{"compound": "CsGaH2", "space_group": "No. 62", "method": "DFT (r2SCAN)", "bulk modulus B_0 [GPa]": 16}
{"compound": "Ca2Y", "space_group": "P-3m1", "method": "DFT (r2SCAN)", "spectral width of the hyperbolic regime [eV]": 0.00, "average imaginary part of the interband relative permittivity (800–2500 nm)": 29}
{"compound": "Zn(HF)2(AsF6)2", "space_group": "No. 2", "method": "r²SCAN+rVV10 shifted to the HSE06 gap", "n_∞": 1.42, "high-frequency dielectric constant ε_∞": 2.03, "refractive index at 589 nm": 1.43, "long-wavelength refractive-index anisotropy": 0.027, "birefringence Δn at 589 nm": 0.027, "Abbe no.": 97}
{"compound": "NaPbFeO4", "space_group": "No. 26", "method": "r²SCAN+U", "splitting between the top valence band and the next same-spin band [eV]": 0.00}